monoclinic In5AlP6 [Pm, monoclinic] (-0.5% (001) biaxial strain) was studied in SevenNet-0 (machine-learned potential), where its volume equals 25.3 Å³/atom.